Computed values

compound & space group & case & method & remark & result \\
\hline
MnSb₄ & C2/m & - & DFT-PBE & - & a 12.07 angstrom; cell parameter along the b axis 4.200 angstrom; unit-cell edge length c 5.788 angstrom; mass density 6.516 g cm⁻³; mean nearest-neighbor separation 2.642 angstrom; lattice angle β of the conventional cell 109.7 degrees \\
Co & - & (111) film, about 8 Å thick, with Ni for the outermost Co & PBE+rVV10L & - & DOS near EF (about ±0.2 eV) 1.369 states/eV per atom; spin polarisation near the Fermi level -76.49 %; largest local magnetic moment (spin contribution) 1.675 μB \\
ordered Sn₀.₂₅Si₀.₇₅(112̄0) & R3m & 8.1 Å thick hydrogen-passivated film & DFT (LDA) & - & EA 3.72 eV \\
GaAlPAs & P3m1 & (11-20) surface, 3.9 Å film & HSE06@PBE & - & E_vac − E_VBM 6.13 eV \\
Zr₂GaBi & Amm2 & - & PET-OMAD-S (machine-learned potential) & - & softest optical mode frequency at q = 0 (negative if unstable) 52.26 cm⁻¹ \\
SrCa3Se4 & Pm-3m & - & DFT-PBEsol & - & largest normal-mode wavenumber at the simulation cell's Brillouin-zone center 187.9 cm⁻¹; mixing enthalpy with respect to Fm3̄m SrSe and Fm3̄m CaSe 20.62 meV atom⁻¹ \\
TiNbCo₄ & F4̄3m & point defect V_{Nb}⁰, 24-atom host supercell, chemical potentials taken from the elemental phases & SevenNet-0 (machine-learned potential) & - & formation energy E_f 1.95 eV \\
BaCaSb4 & Pm & Bi substituting for Sb (site 4 of 4), 1 in 16 & PW91 & - & DOS near EF (about ±0.4 eV) 0.275 states/eV per atom \\
MgZnRh4O8 & F-43m & - & DFT-PBE & - & average electron effective mass 0.57 m0 \\
ordered Pb₂SnSe₀.₅S₀.₅Te₂ & Cm & - & DFT-PBEsol & doubtful: the cell and its end members may not have kept one structure & mixing enthalpy with respect to Cm Pb₂SnSeTe₂ and Cm Pb₂SnSTe₂ 0.096 meV atom⁻¹ \\
tetradymite-type Sb₂SeTe₂ & - & point defect Ti_{Sb}, Ti doping level: 3.85% & DFT (LDA) & doubtful: the moment doesn't fit the electron count, so bands are partly filled on this k-mesh & calculated energy of the lowest unoccupied state relative to the highest occupied state 0.000 eV \\
LaYAl2O6 & R32 & neutral La vacancy, 40-atom cell, from the pure elements & DFT (r2SCAN) & doubtful: it includes the strain energy of another functional's geometry & formation energy E_f 14.06 eV \\
MgAl₇P₈ & Fmm2 & dopants close together & SevenNet-l3i5 (machine-learned potential) & - & pair binding energy (negative = bound) 0.240 eV \\
Rh & - & (111) film, about 11 Å thick, with Ni for the outermost Rh & PW91 & - & magnetization M 0.30 Bohr magnetons per atom \\
Li₄NF & I4₁/a & - & PBEsol+D3 & - & calculated E_gap 2.21 eV \\
rutile magnesium fluoride(001) & - & slab thickness = 4.6 Å & WC & - & E_vac − E_VBM 7.58 eV \\
IrCoSi₂(100) & P2₁ & slab thickness = 9.2 Å & DFT-PBE & - & mean nearest-neighbor separation 2.321 angstrom; vertical distance between the film's topmost and bottommost nuclei 8.192 angstrom; shortest interatomic distance 2.272 angstrom \\
ordered Na₃OBr₀.₅Cl₀.₅ & Fm3̄m & point defect V_{Br}⁰, 40-atom simulation cell & DFT-PBE & doubtful: the moment doesn't fit the electron count, so bands are partly filled on this k-mesh & total magnetic moment per cell 0.750 μB; largest local magnetic moment (spin contribution) 0.049 μB \\
ordered AgIn₀.₅Ga₀.₅Se₂(100) & I4̄ & slab thickness = 15.0 Å & PBE+D3 & - & E_vac − E_VBM 5.52 eV \\
Si₂CGe & P3m1 & point defect P_{C} (site 1 of 2), 1/8 substitution & DFT-PBE & - & energy of substitution -0.67 eV \\
hcp Zn & P63/mmc & (10-10) surface, 11.4 Å film & RPBE & - & DOS near EF (about ±0.4 eV) 0.283 states/eV per atom \\
ordered Mg₀.₇₅Zn₀.₂₅F₂ & Immm & - & DFT-PBEsol & - & isotropic shear modulus μ (Hill approximation) 46.18 GPa; Young's modulus (Voigt–Reuss–Hill average) 120.2 GPa; largest normal-mode wavenumber at the simulation cell's Brillouin-zone center 506.4 cm⁻¹; mixing enthalpy with respect to P42/mnm MgF₂ and P42/mnm ZnF₂ 1.138 meV atom⁻¹; ν (Hill average) 0.302; vL (polycrystal) 6.717 km/s \\
BiSbSe₃ & R3m & - & HSEsol & doubtful: the step to a band edge, which was taken from another method's bands, may not hold here & calculated E_gap 0.15 eV \\
WRu3O8 & Pmmm & neutral Ru vacancy (site 1 of 3), 24-atom cell & DFT-PBEsol & - & DOS near EF (about ±0.4 eV) 0.538 states/eV per atom \\